* Sc2InYN4 (space group Cmmm): r2SCAN electron band mass 0.34 m_e
* Zr2N2S (space group P-3m1), +2% biaxial strain parallel to (0001): mBJ electron band mass 0.49 m_e
* cristobalite-type BPO4 (space group I-4), at 4.5 GPa: PW91 electron band mass 0.58 m_e
* rock-salt SrS (space group Fm-3m), +3.6% biaxial strain in the (001) plane: LDA (remark: doubtful) electron band mass 0.42 m_e
* cubic boron monoarsenide (space group F-43m), -1.5% biaxial strain parallel to (001): PBE+D3(BJ) electron band mass 0.29 m_e
* magnesium monoxide, sheared by +4.5% between the [001] and [110] axes: PBE+D4 electron band mass 0.35 m_e
* In2GaN3 (space group Immm): PBEsol electron band mass 0.09 m_e
* lithium niobite (space group P63/mmc): optB86b-vdW electron band mass 1.67 m_e
* AlBN2 (space group P-4m2): MS2 electron band mass 0.41 m_e
* BGa2AlN4 (space group P-42m): rSCAN electron band mass 0.30 m_e
* HfPtSi (space group F-43m): vdW-DF-cx electron band mass 1.03 m_e
* B1 strontium monoselenide: AM05 electron band mass 0.38 m_e
* KMgP (space group P4/nmm): PBEsol electron band mass 0.20 m_e
* GaAlO3 (space group R3m), +1% biaxial strain parallel to (0001): PBE+D3(BJ) electron band mass 0.29 m_e
* Rb4BrF3 (space group Pm-3m): PBEsol electron band mass 0.46 m_e
* K2PtBr4 (space group P4/mmm), +2% biaxial strain in the (001) plane, other dimensions held: PBEsol electron band mass 0.73 m_e
* zincblende beryllium selenide: PBE electron band mass 0.35 m_e
* KAs4O6I (space group P6/mmm): LDA electron band mass 0.63 m_e
* indium monophosphide, uniaxially strained by +2.4% along [111]: PBE+D3(BJ) electron band mass 0.04 m_e; vs experiment: unstrained InP (F-43m): electron mass 0.077 m_e (conductivity)
* Sr3CaS4 (space group Pm-3m): PBEsol electron band mass 0.40 m_e
* 2H-SnS2 (space group P-3m1), +1% biaxial strain in the (0001) plane: LDA electron band mass 0.36 m_e
* ordered Cd0.5Zn0.5S (space group P-4m2), external pressure of 1 GPa: PBEsol+D3(BJ)+SOC electron band mass 0.14 m_e
* Tl2CdCl4 (space group I4/mmm), on the lattice of Cs2CdCl4: vdW-DF2 electron band mass 0.50 m_e
* zinc monoxide, external pressure of 6 GPa: PBEsol electron band mass 0.15 m_e; vs experiment: ZnO (P63mc) at ambient pressure: electron mass 0.27 m_e (mean value)